DFT results

Within r²SCAN, the recoil ejection of F from the surface of hydroxylated monoclinic HfO2(-111), with 2.3 terminal OH and 2.3 bridging OH per nm², then modified (OH replaced by F: 3.1 per nm²) (kick along the outward normal to the F atom, which has 2 F-Hf bonds to the surface and lies 0.81 Å below the highest atom, 1.31 nm² cell at 0 K) is found to have a mean F–Hf anchoring bond length, pre-kick of 2.30 Å, a Bader partial charge on the recoil fluorine atom before it is kicked of -0.78 e and a mean Bader charge ⟨q_Hf⟩ of its bonding partners before the recoil of 2.67 e.